DFT results

W2Mo (Fmmm), (010) surface by DFT (r2SCAN) → work function 4.77 eV
SnBe₇Mg₈Te₁₆ (No. 82), (101) face by DFT (r2SCAN) (remark: may be polar) → specific surface energy 0.40 J/m^2
Sc3Os2Tl (P-3m1) by DFT (r2SCAN) → ΔEf -0.36 eV/atom
cubic gallium arsenide, substitutional Co on the Ga site (Co_Ga) by r²SCAN, against HSE06's band edges → acceptor ionisation energy (EA − EV) 0.19 eV, ionization energy of the deepest defect level, measured from the nearer band edge 0.19 eV
BaGa2SiS6 (P1) by hybrid DFT (HSE06) → computed band gap 3.85 eV [experiment: BaGa2SiS6 (trigonal, R3): band gap 3.75 eV]
AlNaTe₂ (No. 140) by DD-r²SCANH with spin-orbit coupling → computed band gap 2.43 eV
Ga₃NiZr₂ (No. 8) by DFT (r2SCAN) → computed band gap 0.00 eV
LaZn3Ge (I4mm) by DFT (r2SCAN) → G-modulus 53 GPa, Young's modulus 131 GPa
Be₇ZnAg₁₆Ge₈S₃₂ (No. 82) by r²SCAN, from the elastic constants → longitudinal sound velocity vl (polycrystalline average) 4.69 km s⁻¹, transverse elastic wave velocity vt of the polycrystalline material 2.19 km s⁻¹, Debye temperature θD calculated from elastic constants 268 K
BiHgAs (No. 156) by DFT (r2SCAN) → incompressibility 19 GPa
V₂O₅H₃ (No. 8) by r²SCAN+D4 → magnetic moment 0.00 μ_B/atom
Cs2AgNbS4 (Fddd), (013) surface by r²SCAN+rVV10 → specific surface energy 0.27 J/m^2
AlGa₁₀Zn₂Hf₃ (No. 99) by r²SCAN+rVV10 → magnetic moment 0.00 μ_B/atom
V₂InO₅ (No. 63) by DFT (r2SCAN) → density 5.10 g/cm³, decomposition energy (negative if stable) 59 meV/atom, cohesive energy (E_coh) 5.60 eV/atom, density of states at the Fermi level 0.20 per eV per atom
Bi₅Sn₂In₅ (No. 12), (010) face by r²SCAN+rVV10 → specific surface energy 0.42 J/m^2
Al₅Ni₂Zr (No. 139) by DFT (r2SCAN) → resistivity–MFP product 16.7 10⁻¹⁶ Ω m², product of bulk resistivity and mean free path along the most favourable axis 13.3 10⁻¹⁶ Ω m², product of bulk resistivity and mean free path along the least favourable axis 34.0 10⁻¹⁶ Ω m², spin polarization of the current (negative for minority spin) 0.00 %
SnZn₂SiAs₄ (No. 82) by HSEsol → mean atomic volume 22.9 Å³/atom
Zn₂Mo₃N (No. 213) by revTPSS → magnetic moment 0.00 μ_B/atom
InNbO3 (R-3) by r²SCAN+rVV10 (on a learned potential's structures, which DFT didn't relax again where its forces were small, with any size correction from that potential's own relaxations) → oxygen vacancy migration energy for three-dimensional diffusion 2.58 eV
Pd₂Ni₅ (No. 72) by DFT (r2SCAN) → largest site-resolved magnetic moment 0.90 Bohr magnetons, saturation magnetization 0.62 T, magnitude of the spin polarisation of the Fermi-level density of states 75 %, energy change from FM to the most stable non-FM ordering 51 meV per magnetic atom
Be₃₂AsSe₃₁ (No. 215) by DFT (r2SCAN) → density 4.23 g/cm³, decomposition energy (negative if stable) 22 meV/atom, cohesive energy (E_coh) 4.07 eV/atom, density of states at the Fermi level 0.20 per eV per atom
Re₂O₁₃S₂ (No. 32) by TASK → excess of the minimum direct energy gap over Eg (DFT, TASK functional) 0.01 eV
SnNbHf (No. 64) by DFT (r2SCAN) → magnetic moment 0.00 μ_B/atom
Bi₇Cs₃Se₁₂ (No. 8) by r²SCAN+rVV10 → incompressibility 32 GPa
Zn₂Na₂Si₂O₇ (No. 40) by r²SCAN+rVV10 → density 3.64 g/cm³, decomposition energy (negative if stable) -8 meV/atom, cohesive energy (E_coh) 5.15 eV/atom
CuGe₂As₃ (No. 9), (001) face by DFT (r2SCAN) → specific surface energy 0.70 J/m^2
W₄Sm₂BaO₁₆ (No. 15) by hybrid DFT (HSE06) (remark: 4f levels left out) → computed band gap 5.50 eV
BiOS (I4/mmm), (107) surface by r²SCAN+rVV10 (remark: may be polar) → specific surface energy 0.69 J/m^2
RbInTe2 (I4/mcm) by DFT (r2SCAN) → mean atomic volume 37.4 Å³/atom
Zn3BeS4 (I-42m), neutral S vacancy by DFT (r2SCAN) → M_tot(with vacancy) − M_tot(pristine) 0.00 Bohr magnetons
Cs₂AsTe₃ (No. 14) by r²SCAN+rVV10 → magnetic moment 0.00 μ_B/atom
InHg₂AgSe₄ (No. 121), (101) face by DFT (r2SCAN) (remark: perhaps lowered by a distortion) → specific surface energy 0.23 J/m^2